| compound | symmetry | system | method | remark | result |
|---|---|---|---|---|---|
| Na2ScCrO4 | P2/m | Co substituting for Cr, 1 in 4 | r²SCAN | - | lattice constant a 5.291 Å; lattice constant b 3.075 Å; lattice constant c 5.652 Å; mean distance from the doped site to its 6 nearest neighbours 2.066 Å; change in volume per atom 0.227 % |
| Co4Cu | R-3m | (0001) surface, 10.1 Å film | LDA | - | density of states within about 0.2 eV of the Fermi level 0.643 states/eV per atom; spin polarisation near the Fermi level -46.39 %; largest spin moment on one atom 1.660 μB |
| Ta2WMo2Si3 | C2/c | neutral Si vacancy (next to 4 Mo, 2 Si and 4 Ta), 32-atom cell, from the pure elements | r²SCAN | - | defect formation energy 2.72 eV |
| Ag4 Cu3 Ni2 | C2/m, No. 12 | - | r²SCAN | - | density 9.880 g/cm³; mean distance to the nearest neighbour 2.540 Å; lattice constant a 9.519 Å; lattice constant b 2.823 Å; lattice constant c 9.896 Å; β of the conventional cell 110.8 ° |
| Nb14 Rh1 W1 | Cmmm, No. 65 | neutral C interstitial (Cᵢ), supercell of 32 atoms | LDA | - | density of states within about 0.4 eV of the Fermi level 0.944 states/eV per atom |
| Ba1 Br1 Cl1 | Pnma, No. 62 | neutral vacancy on the Br sublattice (V_{Br}), 24-site supercell, all Δμ = 0 relative to the elemental phases | r²SCAN | - | defect formation energy 4.39 eV |
| Se4 Sn3 | - | substitutional Bi impurity at the Sn site (Bi_{Sn}) (site 1 of 2) in a sheet, 1 in every 12 substituted | LDA | doubtful: the cells may differ in a second way, such as a distortion that only some of them made, so their differences needn't come from the stated change | work function 5.39 eV |
| Co5 Fe2 Ga8 Ru1 | I4/mmm, No. 139 | - | BEEF-vdW | doubtful: it includes the strain energy of another functional's geometry | energy of mixing from FeCo3Ga4 and FeRu3Ga4 in the P4/mmm structure 3.396 meV/atom |
| ordered Al₀.₅In₁.₅Se₅ | P1, No. 1 | - | rev-vdW-DF2 | - | energy of formation -0.39 eV per atom |
| K2TaNbO6 | Imm2 | - | r²SCAN | - | volume 12.9 Å³ per atom |
| O4 Ti1 W1 | P2₁2₁2, No. 18 | - | r²SCAN | - | energy of formation -2.59 eV per atom |
| B4 Fe1 Mn3 | Pm, No. 6 | substitutional Cr impurity at the Fe site (Cr_{Fe}), 1 in every 4 substituted | GGA-PBEsol | - | density of states within about 0.4 eV of the Fermi level 0.630 states/eV per atom; spin polarisation near the Fermi level 7.92 %; net spin moment of the cell 26.29 μB; largest spin moment on one atom 1.775 μB |
| NiAu2Zn2 | C2/m | (001) surface, 5.3 Å film | LDA | doubtful: it includes the strain energy of another functional's geometry | surface energy 1.54 J/m² |
| Hg3 S1 Se2 | Cm, No. 8 | substitutional In impurity at the Hg site (In_{Hg}) (next to 1 S and 3 Se), 1 in every 18 substituted | PBEsol+D3(BJ) | doubtful: it includes the strain energy of another functional's geometry | substitution energy -0.44 eV |
| Ni2 P1 Te2 | P6₃/mmc, No. 194 | - | rVV10 | - | energy of formation -0.19 eV per atom |
| Hf2 N3 Y1 | Immm, No. 71 | neutral vacancy on the N sublattice (V_{N}) (site 1 of 2), supercell of 30 atoms | GGA-PBEsol | - | density of states within about 0.4 eV of the Fermi level 0.262 states/eV per atom |
| ordered Ta₁.₇₅Nb₀.₂₅Au | I4mm, No. 107 | - | GGA-PBEsol | - | volume 17.3 Å³ per atom |
| Fe2 Ni1 Sn3 | Cmmm, No. 65 | - | r²SCAN | - | net moment 0.78 μB per atom |
| Ge1 S1 Sn1 Te1 | Pm, No. 6 | 2D slab, 2 ML | LDA | - | calculated band gap 0.17 eV |
| Ti4Co | I4/m | (100) surface, 3.5 Å film | HISS | - | density of states within about 0.2 eV of the Fermi level 0.682 states/eV per atom |
| Bi2 Sb2 Se3 Te3 | - | substitutional S impurity at the Se site (S_{Se}) (3-fold site) in a sheet, 1 in every 6 substituted | HISS | - | calculated widest gap near the Fermi level 0.995 eV; calculated gap between filled and empty levels 0.995 eV |
| O6 Sr2 Ta1 Ti1 | Fm-3m, No. 225 | neutral Sr antisite on the Ti site (Sr_{Ti}), supercell of 40 atoms | r²SCAN | - | mean outward shift of the defect site's first shell of neighbours 0.150 Å; largest shift of a host atom 0.150 Å |
| RbLiPbCl6 | P312 | (11-20) surface, 9.9 Å film | LDA | - | electron affinity 6.29 eV |
| Ga2 In1 P2 Sb1(0 1 0) surface | Imm2, No. 44 | 4.1 Å thick film | PET-MAD-S 1.6+D3(BJ) (machine-learned potential) | - | surface energy 0.65 J/m² |